Calculations on MoO<sub>2</sub>Cl<sub>2</sub>* dissociation into MoOCl<sub>2</sub>* and O* on Si-terminated Mo<sub>3</sub>Si(110) with 17.7 preadsorbed Mo atoms per nm² (lateral cell area: 1.35 nm²) with rev-vdW-DF2 (remark: the barrier may be far too high, as the path may not begin at the reactant's lowest pose) yield a Mo-O distance in the transition state (breaking bond) of 2.51 Å, a magnitude of the transition state's imaginary frequency (rigid slab) of 136 cm-1, a net Bader charge on the adsorbate in the transition state of -2.43 e and a zero-point correction to the forward barrier of -0.01 eV.